formula, system, functional, remark, energy of solution of rutile TiO2 with formation of monoclinic HfO2 [eV per Ti]
a free-standing (101) film of 6 cation layers cut from tetragonal (P42/nmc) HfO2, "indexed on a 3.6 × 3.6 × 5.2 Å cell, with 2 H2O taken up on each face, doped with 1 Ti for Hf per 45 Å² cell, dopants in the second cation layer at the face with the lower vacuum level before doping", LDA on r2SCAN+rVV10 geometries, not checked against measurements; the doped film is only metastable, 0.022